DFT results

Within HSE06, the Ba2OP2Sr2(100) surface (I4/mmm) (12.1 Å thin film) (remark: doubtful: it includes the strain energy of another functional's geometry) is found to have a surface energy of 0.8 J/m². the AgZn6Zr2(10-10) surface (P6/mmm) (13.1 Å thin film) was studied in SevenNet-0 (machine-learned potential), where its surface energy equals 1.2 J/m².